{"compound": "AgAuCuSbSe4", "space_group": "I-4", "method": "vdW-DF2", "volume [Å³ per atom]": 29.4}
{"compound": "Mg₃Y", "space_group": "P6₃/mmc", "system": "same cell size and shape as YAl₃", "method": "PBEsol", "phonon-limited resistivity at 300 K [μΩ cm]": 40.1}